DFT results

Compound  Functional  Distance to the nearest Cu atom (at the easiest hop's saddle) [Å]  Height above the clean surface's outermost atom (at the easiest hop's saddle) [Å]  Bader charge (at the easiest hop's saddle) [e]  Magnitude of its Hirshfeld spin moment (at the easiest hop's saddle) [μB]
single adsorbed gold atom on (110)-oriented copper strained 1.5% in biaxial tension  r2SCAN+rVV10  2.44  1.30  -0.40  0.00